r²SCAN gives the (Ba_{Hf}–F_{O}) defect complex in baddeleyite-type hafnia (q = -3, 3-fold coordinated O site, host O–Hf bond lengths 2.04–2.14 Å) an O Bader charge (one atom, 4.0 Å from the defect center) of -1.35 e.